DFT results

When Al on Ti's site in anatase TiO2 [I41/amd] (charge +1, spin 1, about Cs symmetry, nucleus: Ti with 6 O at 1.85 to 2.28 Å, 2.06 Å from the atom with the most spin) is calculated with PBEsol on HSE06 geometries (remark: a lower, rearranged state exists), the isotropic ⁴⁷Ti hyperfine coupling a is 2.39 MHz, the axial ⁴⁷Ti hyperfine coupling b (A∥ = a + 2b) is -0.04 MHz, the quadrupole coupling eQVzz/h of ⁴⁷Ti is 32.4 MHz and the net spin on the atom (in its Voronoi cell) is -0.035 electrons.